Pt3Ga7 (Im-3m)
functional: isotropic Eliashberg theory in r²SCAN
Tc (iso. Eliashberg, r2SCAN): 0.0 K

Hf2SnSb3 (P21/m)
functional: r²SCAN+rVV10
average volume per atom: 23.4 Å3/atom